amorphous InGaZnO4 cooled from the melt at 3 K/ps, H atom (neighbours Zn at 1.66 Å (which has 3 O), Zn at 1.76 Å (4 O); nearest O at 2.66 and 2.73 Å) at an O vacancy holding one H (charge -1; as H on metal; the missing O was bonded to 1 In, 1 Ga and 1 Zn; nearest metals In at 1.7 Å, Ga at 1.8 Å, Zn at 2.1 Å, Zn at 2.8 Å and Ga at 3.1 Å)
functional: HSE06 on r2SCAN geometries
remark: such values missed their lab check, which had only other elements; a learned potential made the glass; metals trap two of the electrons, and in HSE06 such forms are almost never as stable as charge +1
quadrupole coupling C_Q of ²H: -0.042 MHz
field-gradient asymmetry η: 0.77

alpha-GeSe (space group Pnma), yttrium-on-germanium substitution
functional: r2SCAN+rVV10 with HSE06 band edges + a hydrogenic model with r2SCAN's band mass
remark: this method missed its lab check
transition level above valence band (+1/0): 1.35 eV
transition level below conduction band (+1/0): 0.01 eV

GaN, ruthenium-on-gallium substitution, total magnetic moment 0 μB for q = +1 and 1 μB for q = 0
functional: HISS
remark: such values missed their lab check
relaxation energy (charge +1, from the geometry of charge 0): 0.74 eV
Huang Rhys factor (charge +1, from the geometry of charge 0): 14
effective phonon energy (charge +1, along the +1/0 configuration coordinate): 49 meV
relaxation energy (charge 0, from the geometry of charge +1): 0.75 eV
Huang Rhys factor (charge 0, from the geometry of charge +1): 14
effective phonon energy (charge 0, along the +1/0 configuration coordinate): 47 meV

Cl-transfer step from adsorbed SiHCl to the Mo(110) surface, SiHCl* → SiH* + Cl*
functional: harmonic transition-state theory on optB88-vdW//rev-vdW-DF2
remark: the same calculation in rev-vdW-DF2 missed its lab check on barriers; the barrier may be far too high, as the path may not begin at the reactant's lowest pose
log10 of the forward rate constant in s⁻¹ (200 °C): 8.2
log10 of the forward rate constant in s⁻¹ (300 °C): 8.9
log10 of the forward rate constant in s⁻¹ (400 °C): 9.3
log10 of the backward rate constant in s⁻¹ (300 °C, per site at unit coverages): 1.2

Si(001) substrate with a SiO2 interfacial layer (IL) under Hf0.5Zr0.5O2, interface 3, the second interface of SiO2 with Hf0.5Zr0.5O2
functional: r²SCAN
remark: one small model of the interface; the same calculation in HSE06 missed its lab check
valence band offset (VBM of amorphous SiO2 less that of amorphous Hf0.5Zr0.5O2): -0.47 eV
conduction band offset (CBM of amorphous Hf0.5Zr0.5O2 less that of amorphous SiO2): -1.67 eV

BuSH adsorbed on amorphous SiO2 with 4.1 F per nm², molecularly adsorbed at 0.69 per nm²
functional: r2SCAN+rVV10
remark: not checked against measurements; one small patch, and a learned potential made the glass; the surface is metastable, as it has a lower form
adsorption energy (negative if bound): -0.66 eV

gas-phase reaction BCl2I → BCl2 + I
functional: a collision-limit estimate on PBE0-D3(BJ)
remark: not checked against measurements
log10 of an upper bound on the high-pressure rate constant in s⁻¹ (200 °C): -19.4
log10 of an upper bound on the high-pressure rate constant in s⁻¹ (300 °C): -13.1
log10 of an upper bound on the high-pressure rate constant in s⁻¹ (400 °C): -8.8

O_ad on the (110) face of Cu, O coverage 1.8 atoms/nm², lowest-energy site
functional: rev-vdW-DF2
remark: this method missed its lab check on pure metals
adsorption energy (O taken from gaseous H2O minus H2, negative if exothermic): 0.65 eV

aqueous-phase [Cu(C6H12NO4)(H2O)], roughly tetrahedral, singlet, ligand bound by 1 alcohol OH, 1 amine N and 1 carboxyl O, protonated at alcohol O and coordinated alcohol O; ligand, in any protonation state: bicinate
functional: ωB97M-V/SMD//B3LYP-D4 with no outer waters
Wiberg bond order from Cu to the ligand's carboxyl O: 0.17
Wiberg bond order from Cu to the ligand's amine N: 0.08
Wiberg bond order from Cu to the ligand's alcohol OH: 0.06
Wiberg bond order from Cu to water: 0.16

beryllium-substituted bulk Al0.67Sc0.33N in the graphite-like hexagonal phase (sheets held planar, 6.25% of cations substituted, compensated by removing 2.08% of the nitrogen), fully relaxed, single Al29Sc16Be3N47 SQS
functional: PBEsol
remark: not checked against measurements
lattice constant a: 3.419 Å
lattice constant c: 4.273 Å

pristine Ir(111), N atom (bonded to 2 C and Ta; N-C 1.45 to 1.47 Å, N-Ta 2.06 Å) of intact adsorbed Ta(NMe2)5, at a coverage of 0.98/nm²
functional: r2SCAN ΔSCF on r2SCAN+rVV10 geometries
remark: its lab check passed, but had no case like this; partly dissociated, with a bond stretched by over 18%
core-level N 1s binding energy (from the Fermi level, calibrated to one measured line): 397.72 eV

aqueous oxidation of the Si-Si bond of SiH2(OH)-SiH2PH2 (a cluster model of phosphorus-doped silicon) by H2O2, with 3 extra water molecules treated explicitly, 1 mol L⁻¹ etchant, oxidation via a multistep mechanism
functional: ωB97M-V/C-PCM//B3LYP-D4
remark: this method missed its lab check
Gibbs energy of the reactant complex relative to the separated reactants (25 °C): 30.2 kJ/mol
Gibbs energy of the first intermediate relative to the separated reactants (adduct, 25 °C): 83.6 kJ/mol
Gibbs energy of the second transition state relative to the separated reactants (2 H transfers, 25 °C): 86.0 kJ/mol
Gibbs energy of the second intermediate relative to the separated reactants (adduct, 25 °C): 38.7 kJ/mol
Gibbs energy of the third transition state relative to the separated reactants (Si-O forms, Si-Si breaks, O-O breaks and 3 H transfers, 25 °C): 89.0 kJ/mol
Gibbs energy of the product complex relative to the separated reactants (25 °C): -522.1 kJ/mol

Ga2O3 (space group C2/m), β-gallia-type structure, axes b < c < a, β = 104°, in shear on (100) along [001], other stresses relaxed
functional: RPBE
true shear stress (at 1.4% shear strain): 1.02 GPa
true shear stress (at 3.5% shear strain): 2.57 GPa
true shear stress (at 7% shear strain): 5.13 GPa
true shear stress (at 10.5% shear strain): 7.66 GPa
true shear stress (at 14% shear strain): 10.0 GPa
true shear stress (at 17.5% shear strain): 12.0 GPa

bare α-Al2O3(0001), Cl atom (bonded to Mo; one of 2 alike) of intact adsorbed MoOCl4, coverage 0.73 per nm²
functional: r2SCAN ΔSCF on r2SCAN+rVV10 geometries
remark: not checked against measurements; partly dissociated, with a bond stretched by over 18%; a bond of the surface opens
initial-state part of the Cl 2p3/2 shift (relative to Cl bonded to Mo in gaseous MoOCl4): -0.40 eV

amorphous In-Ga-Zn oxide (In:Ga:Zn = 5:1:6), O atom (bonded to 1 In and 3 Zn; to 2 In and 2 Zn without the defect; 2.62 Å from the defect) at an O vacancy (charge +2; the missing O was bonded to 1 In and 3 Zn; nearest metals Zn at 1.8 Å, Zn at 2.4 Å, Zn at 2.5 Å, Zn at 2.9 Å and In at 3.2 Å)
functional: LAK on r2SCAN geometries
remark: such values missed their lab check; a learned potential made the glass
quadrupole coupling C_Q of ¹⁷O: -3.21 MHz

polar orthorhombic HfO2 doped with 6.25% Sc (cation-site basis) with both compensating (1.56%) and uncompensated (1.56%) vacancies on the O sites, fully relaxed at zero stress, one Hf30Sc2O62 special quasirandom structure, uniform switching path that exchanges the polar and spacer layers
functional: r2SCAN+rVV10
remark: not checked against measurements; another path to the same state is lower
switching barrier: 106.9 meV per formula unit

pair of neutral Br and Sn atoms in vacuum, lowest-lying state found, classical elastic scattering, repulsive part of the interaction, vs. relative kinetic energy
functional: scalar-relativistic LDA
remark: not checked against measurements
momentum-transfer cross section (at 100 eV): 4.91 Å²
momentum-transfer cross section (at 300 eV): 3.10 Å²
momentum-transfer cross section (at 1000 eV): 1.74 Å²
momentum-transfer cross section (at 3000 eV): 0.909 Å²

net deposition reaction NbI5 (g) + 13⁄2 SiH3Cl (g) -> NbSi2 (s) + 5⁄4 SiI4 (g) + 13⁄4 SiH2Cl2 (g) + 13⁄2 H2 (g)
functional: CCSD(T) with measured sublimation enthalpies and rev-vdW-DF2's formation energy of the solid
reaction enthalpy at 298 K: -3.18 eV

GaAs (space group F-43m), in biaxial tension in (111), equal strains in the plane, free along its normal
functional: PBEsol
mean in-plane true stress (at 0.8% biaxial strain): 1.24 GPa
mean in-plane true stress (at 2% biaxial strain): 2.94 GPa
mean in-plane true stress (at 4% biaxial strain): 5.37 GPa
mean in-plane true stress (at 6% biaxial strain): 7.32 GPa
mean in-plane true stress (at 8% biaxial strain): 8.89 GPa
mean in-plane true stress (at 10% biaxial strain): 10.1 GPa

Co (space group P6_3/mmc), (0001) cleavage with Ag replacing Co atoms at the fracture plane, 4.78 Ag atoms/nm² (1 per 4 primitive surface cells), charge-neutral supercell, cleaved between atomic layers 1.98 Å apart
functional: RPBE on rescaled PBEsol geometries
remark: not checked against measurements
change in the rigid work of separation per Ag atom (from the pure crystal's): -0.83 eV
peak traction (in rigid separation, estimated at PBEsol's peak opening): 25.1 GPa
relative change in the peak traction (from the pure crystal's, estimated at PBEsol's peak opening): -13.3 %

clean 2×1-reconstructed Si(001) surface, gain peak (mostly the antisymmetric C-H stretch of CH3 bonded to Si) in the infrared difference spectrum (after less before, reacting groups only, field normal to the surface, 20 cm-1 line width) of the step SiH3CH3(g) → SiH2CH3* + H* (at neighbouring atoms of two dimers in one row (bare Si and bare Ge)), computational cell 2.4 nm² in area
functional: r2SCAN+rVV10
remark: not checked against measurements; this method's intensities are noisy on Si and Ge, and weak ones by twofold or more; the product may have lower forms
infrared intensity gained (per cell, as that of one line of the same height): 3.0 km/mol

InP (space group F-43m), in biaxial tension in (111), equal strains in the plane, free along its normal
functional: r²SCAN
distance between the In-P neighbours that the load stretches most (at 22% biaxial strain): 2.998 Å
distance between the In-P neighbours that the load stretches most (at 24% biaxial strain): 3.042 Å
distance between the In-P neighbours that the load stretches most (at 26% biaxial strain): 3.088 Å

W (space group Im-3m), nickel on a lattice site
functional: optB86b-vdW on r2SCAN geometries
remark: not checked against measurements
solution energy (against bulk Ni): 1.05 eV

In DB (neighbors: 2 P, 1 O) near the Al2O3/InP(001) interface (In-terminated InP), 0.4 Å into InP from interface 1 (cation-terminated top (001) face of InP, in contact with Al2O3)
functional: r²SCAN
remark: one site in one model; one charge is only metastable; the same calculation in HSE06 failed its lab check on Si and SiC
transition level above valence band of InP (0/-1): 1.17 eV

CH2C(CH2)N/TaSi2(10-12) (Si-terminated)
functional: optB88-vdW//rev-vdW-DF2
remark: the same calculation in rev-vdW-DF2 missed its lab check
formation energy (against CH4(g), NH3(g) and H2(g)): 2.35 eV

pair of neutral Zn and Ge atoms in vacuum, lowest electronic state found, relative to the separated-atom limit
functional: scalar-relativistic r2SCAN
remark: not checked against measurements
interaction energy (0.6 Å apart): 835.1 eV
interaction energy (0.7 Å apart): 483.4 eV
interaction energy (0.8 Å apart): 289.8 eV
interaction energy (0.9 Å apart): 170.7 eV
interaction energy (1 Å apart): 101.4 eV
interaction energy (1.1 Å apart): 62.10 eV

polar orthorhombic Hf0.5Zr0.5O2 (space group 29) with cation-site Y at 6.25% and compensating O vacancies on 1.56% of the O sublattice, (111) growth plane, -3% biaxial strain, disorder represented by a single quasi-random Hf15Zr15Y2O63 supercell
functional: r2SCAN+rVV10
density: 8.277 g/cm³
effective polar phonon frequency: 310 cm-1

monoclinic HfO2, nitrogen-on-oxygen substitution, charge 0, spin 1/2, on the O site with 3 Hf at a mean 2.08 Å, about C1 symmetry, nucleus: Hf with 6 O at 2.03 to 2.25 Å and 1 N at 2.18 Å, 2.18 Å from the atom with the most spin
functional: r2SCAN on HSE06 geometries
remark: this charge is never the stable one
net spin on the atom (in its Voronoi cell): -0.007 electrons

freestanding (110)-oriented tetragonal ZrO2 (P42/nmc) thin film with a thickness of 6 cation layers, hkl in the 3.6 × 3.6 × 5.2 Å cell setting, 2 HF/26 Å² adsorbed on each face
functional: one-shot HSE06 on r2SCAN+rVV10 orbitals and geometries
remark: not checked against measurements
surface energy (mean of both faces, relative to the crystal and free HF at 0 K): -0.9 J/m2
energy relative to the bulk monoclinic (P21/c) phase and free HF at 0 K: -155.8 meV per cation
energy of the crystal that it was cut from relative to the bulk monoclinic (P21/c) phase: 96.6 meV per cation
energy change from the bare film (per HF taken up, negative if favorable): -2.231 eV

pristine Ru(0001), surface Ru atom (bonded to 9 Ru, and to 2 C and Mo of the adsorbate; 0.2 Å above the adsorbate-free surface's top heavy atom; one of 2 alike) beside intact adsorbed Mo(C6H6)2, at a coverage of 0.99/nm²
functional: r2SCAN ΔSCF on r2SCAN+rVV10 geometries
remark: its lab check passed, but had no case like this; partly dissociated, with a bond stretched by over 18%; at best metastable, as a reacted form is lower
core-level Ru 3d5/2 binding energy (from the Fermi level, calibrated to one measured line): 279.84 eV
core-level Ru 3d5/2 binding-energy shift (relative to the substrate's own line): -0.15 eV
initial-state part of the Ru 3d5/2 shift (relative to the substrate's own line): -0.16 eV
final-state (screening) part of the Ru 3d5/2 shift (relative to the substrate's own line): 0.01 eV

Ge at the Cu(111)/TiN(111) coincidence interface with N-terminated TiN, most energetically favourable site, 1 impurity atom per 0.66 nm², cell matching 4:3, misorientation 30°, strain on TiN -2.4%/-2.4%
functional: r²SCAN
remark: an idealized interface, with no sites tried inside the TiN
shortest Ge-Cu distance from the solute: 2.44 Å
Bader charge of the Ge solute: -0.02 e
Voronoi volume of the Ge solute: 11.6 Å³

outward diffusion of H at the ferromagnetic Ni(111) surface, 2.1 H atoms/nm², from its most stable site up to 2.15 Å deep to that on the surface, no tunneling
functional: rev-vdW-DF2 + harmonic transition-state theory
log10 of the rate constant in s⁻¹ (200 °C): 11.3
log10 of the rate constant in s⁻¹ (300 °C): 11.6
log10 of the rate constant in s⁻¹ (400 °C): 11.8